First-principles data

- Sn–As–Se glass (10 at.% Sn, 24 at.% As and 66 at.% Se): r2SCAN (remark: a learned potential made the glass) εs 11.573
- Ge–As–Se glass (13 at.% Ge, 13 at.% As and 74 at.% Se): r2SCAN (remark: a learned potential made the glass) εs 9.552
- amorphous Hf64Si24Ta12 oxide: r2SCAN (remark: a learned potential made the glass) εs 13.778
- AlPOx glass (Al:P = 78:22): r2SCAN (remark: a learned potential made the glass) εs 6.586
- amorphous Ge35S35Te30: r2SCAN (remark: a learned potential made the glass) εs 16.892
- Al0.4Si0.3Mg0.23P0.07Ox glass: r2SCAN (remark: a learned potential made the glass) εs 6.745
- indium zinc tin oxide glass (In0.49Zn0.26Sn0.25O1.495): r2SCAN (remark: a learned potential made the glass) εs 14.877
- Si0.43B0.4P0.17Ox glass: r2SCAN (remark: a learned potential made the glass) εs 3.804